DFT results

the gas-phase oxidative addition Ru(PhEt) + H2O → RuH(PhEt)(OH), PhEt: ethylbenzene; ωB97X-D3(BJ); O-H distance (broken bond, in the product) 2.48 Å; O-H Mayer bond order (broken bond, in the product) 0.02; Ru-O distance (new bond in the product) 1.92 Å; Ru-O Mayer bond order (new bond in the product) 0.91; Ru-H distance (new bond in the product) 1.61 Å; Ru-H Mayer bond order (new bond in the product) 0.93